First-principles data

optB88-vdW gives ordered CdS0.75Se0.25 (I4/mmm, No. 139) a volume of 21.7 Å³ per atom. DFT-r2SCAN gives AgCuSi (P-6m2) a calculated band gap of 0.00 eV.